crystal  symmetry  theory  remark  Pugh's ratio B/G  speed of longitudinal sound waves [km s⁻¹]  speed of sound (transverse waves) [km s⁻¹]  average elastic wave velocity vm [km s⁻¹]  Debye temperature θD [K]  amorphous limit of the lattice thermal conductivity [W/(m·K)]
C₂₂H₁₄N₄O₄  P1̄, no. 2  r²SCAN+rVV10  -  2.14  4.08  2.19  2.44  336  1.0
Ba₂SrB₆O₁₂  R3̄c, no. 167  DFT-r2SCAN  -  2.72  4.51  2.24  2.51  316  0.89
KHC2O4  P21/c  r²SCAN+rVV10  -  2.29  4.39  2.31  2.58  335  0.95
C8H12Ag2N4O6S  C2/c  r²SCAN+rVV10  -  3.02  4.08  1.96  2.20  307  0.98
RbAgSe₄  P2₁2₁2₁, no. 19  r²SCAN+rVV10  -  1.81  2.63  1.48  1.65  161  0.34
Pd₃Au₈  C2/m, no. 12  DFT-r2SCAN  metallic, and in good metals electrons carry most of the heat  4.58  3.51  1.44  1.63  190  0.54
Sr₂LaYSe₄  P2/m, no. 10  r²SCAN+rVV10  metallic, and in good metals electrons carry most of the heat  1.68  4.56  2.63  2.92  287  0.60
DyIrGe  Pnma  DFT-r2SCAN  metallic, and in good metals electrons carry most of the heat  2.10  4.35  2.35  2.62  295  0.72